crystal  space group  system  functional  remark  result
orthorhombic V₂SnGeH₂  Pmm2, No. 25  -  GGA-PBEsol  -  volume 11 Å³/atom
monoclinic Zr₃Si₃N₈  C2, No. 5  -  GGA-PBE  -  electron effective mass 0.65 m_e
HfSn₂S₆  -  free-standing 2D crystal  LAK  doubtful: it includes the strain energy of another functional's geometry  formation energy -0.9 eV/atom
orthorhombic SnSiO₄  Fmmm, No. 69  -  MACE-MPA-0 (machine-learned potential)  without LO-TO splitting  highest zone-center phonon 1069 cm-1
cubic V₆SiAs  Pm3̄, No. 200  -  GGA-PBEsol  -  density of states within about 0.2 eV of the Fermi level 1.070 states/eV per atom
cubic Ca₃GeO  Pm3̄m, No. 221  lattice parameters set to Ca₃PbO values  r²SCAN  -  mean distance to the nearest neighbour 2.624 Å; mean distance from the Ge site to its 12 nearest neighbours 3.427 Å
trigonal Al₂CS  P3m1, No. 156  -  LDA (VWN)  -  electron effective mass 0.38 m_e
tetragonal V₂Se₅  I4/mmm, No. 139  external pressure of 4 GPa  GGA-PBE  -  density of states within about 0.2 eV of the Fermi level 0.678 states/eV per atom
rhombohedral Ge₂SSe  R3̄m, No. 166  -  GGA-PBEsol  -  lowest optical phonon at the zone centre (negative if imaginary) -83.35 cm⁻¹
monoclinic TaNbO₅  Pm, No. 6  +1% uniaxial deformation along [001]  PET-OMat-S (machine-learned potential)  -  volume 14 Å³/atom
vacancy-ordered double perovskite cesium hexaiodostannate(IV)  -  -  MACE-MPA-0 (machine-learned potential)  -  shear modulus (Hill average) 3.32 GPa; Young's modulus (Hill average) 8.88 GPa; elastic constant C11 11.88 GPa; elastic constant C12 7.67 GPa; elastic constant C44 4.51 GPa
tetragonal AlCu  P4/mmm, No. 123  -  GGA-PBE  -  density of states within about 0.2 eV of the Fermi level 0.320 states/eV per atom